At the DFT-r2SCAN level, the (100) surface of MgFe4Sn6 in I-42m (9.8 Å film) shows an electronic density of states near the Fermi level (within about 0.2 eV) of 0.442 states/eV per atom and a max. atomic spin moment m_s of 2.891 μ_B.

At the DFT-HSE06 level, BaFeRhP2 in I-4m2, no. 119 shows an electronic density of states near the Fermi level (within about 0.2 eV) of 0.262 states/eV per atom.